Simulation summary

1. Li/Nb co-doped zinc-blende GaN (12.5% Li and 12.5% Nb, as fractions of cation sites), stress-free, Ga₃₆Li₆Nb₆N₄₈ SQS supercell, one configuration: HSE06 on r²SCAN+rVV10 geometries (remark: not checked against measurements) energy relative to the wurtzite phase -45.0 meV per formula unit
2. gaseous Al(dmap)I2, 10 Pa in 100 Pa of N2, dmap: 1-dimethylamino-2-propoxide: unimolecular rate theory on CCSD(T)//PBE0-D3(BJ) (remark: the same calculation in ωB97M-V missed its lab check on main-group rates) log10 of the total rate of unimolecular breakdown in one step, in s⁻¹, at 100 °C -23.9, log10 of the total rate of unimolecular breakdown in one step, in s⁻¹, at 200 °C -15.8, log10 of the total rate of unimolecular breakdown in one step, in s⁻¹, at 300 °C -10.1, log10 of the total rate of unimolecular breakdown in one step, in s⁻¹, at 400 °C -5.9, temperature for a total one-step unimolecular decomposition rate of 0.01 s⁻¹ 520 °C
3. bare TiN(100), Si atom (bonded to 2 H, and to Ti of the surface) of intact adsorbed SiH2I2, coverage 0.86 per nm²: r²SCAN+rVV10 (remark: partly dissociated, with a bond stretched by over 18%) Si–H bond length 1.49 Å, Si–Ti(surf) bond length 2.66 Å, z − z(top heavy atom of the adsorbate-free surface) 2.6 Å
4. single vanadium adatom on suspended monolayer MoSe₂ (1H polytype) without defects: r²SCAN+rVV10 (remark: this method missed its lab check) Eb at the lowest-energy site, relative to the free atom (positive = bound) 2.25 eV, most favourable site energy per V atom relative to bulk V 2.66 eV
5. cyclo[CH(SiH3)CHCHCHCH] adsorbed on Ru/Si-terminated CsCl-type RuSi(110): optB88-vdW//rev-vdW-DF2 (remark: the same calculation in rev-vdW-DF2 missed its lab check on binding energies) ΔG of adsorption at 200 °C and a pressure of 10 Pa, harmonic adsorbate model -0.66 eV, ΔG of adsorption at 300 °C and a pressure of 10 Pa, harmonic adsorbate model -0.35 eV, ΔG of adsorption at 400 °C and a pressure of 10 Pa, harmonic adsorbate model -0.04 eV
6. amorphous In-Zn oxide (In:Zn = 1:5), Zn atom (neighbours O at 1.90, 1.91 and 1.96 Å; H at 1.71 Å; nearest metal Zn at 3.01 Å; 1.71 Å from the defect) at an O vacancy holding two H (charge +1; as two H on metals; the missing O was bonded to 4 Zn; nearest metals Zn at 1.8 Å, Zn at 1.9 Å, Zn at 2.3 Å, Zn at 2.4 Å and Zn at 3.1 Å): LAK on r²SCAN geometries (remark: a learned potential made the glass; the structure isn't a minimum in HSE06; the isotropic part lacks core polarization; this form is never the stable one in HSE06) a_iso(⁶⁷Zn) -15.5 MHz, zinc-67 principal hyperfine parameter A of smallest magnitude 0.3 MHz, ⁶⁷Zn hyperfine principal value (intermediate in magnitude) -18.3 MHz, principal ⁶⁷Zn hyperfine coupling constant of largest magnitude -28.4 MHz
7. fragmentation of adsorbed CH₂NH into CH₂ and NH adspecies on Al-terminated RuAl(100): optB88-vdW//rev-vdW-DF2 (remark: the same calculation in rev-vdW-DF2 missed its lab check) intrinsic activation energy of the surface step, from the adsorbed reactant 1.34 eV, transition-state energy referenced to the vapour-phase reactant -0.48 eV
8. T-phase (P42/nmc) Hf₀.₅Zr₀.₅O₂ (110) film with 6 layers of metal ions and vacuum on both sides, indexed with a = 3.6 Å, b = 3.6 Å, c = 5.2 Å, Hf and Zr on alternating planes, each surface with 1 NH in place of O per 26 Å²: HSE06 on r²SCAN+rVV10 geometries (remark: not checked against measurements; it may have no barrier to the lower form; sensitive to the arrangement of H; only metastable) magnitude of the vacuum-level step across the film 0.01 eV, change in ionization potential relative to the bare film (from the bulk VBM, averaged over both surfaces) -1.17 eV